According to DFT (r2SCAN), triclinic Ag2F5 (P-1) has an electrons per atom (filled shells, Ag 4d) of 9.1, a band centre from the valence band top (filled shells, Ag 4d) of -3.04 eV, an electrons per atom (filled shells, F 2p) of 5.6 and a band centre from the valence band top (filled shells, F 2p) of -3.18 eV.